Within BLYP, tetragonal LuBiO4 in I41/a, No. 88 is found to have a calculated band gap of 1.03 eV.